Computed values

Ge2ReO6 (P-31m) by r²SCANh -> computed min. direct gap 2.32 eV, D_calc 8.08 g/cm^3, energy above the convex hull of competing phases 84 meV/atom
triclinic CaAg4MgO4 (#2) by r²SCAN -> computed min. direct gap 1.43 eV
ZrF4 (Cmme) by HSE -> computed min. direct gap 6.62 eV
Cs2KCr3H12 (R-3m) by HSE -> computed min. direct gap 3.33 eV
Al2O3 (C2/m) by HSE -> computed min. direct gap 5.55 eV [expt.: Al2O3 (α, R-3c): band gap 8.7 eV (single crystal)]
triclinic Sr3Fe3N5 (#2) by HSE -> computed min. direct gap 2.11 eV
tetragonal RaCdO2 (#140) by HSE -> computed min. direct gap 2.64 eV
CrS (P21/c) by HSE -> computed min. direct gap 2.14 eV, D_calc 4.00 g/cm^3 [expt.: CrS (phase not stated): density 3.97 g/cm³ (powder)]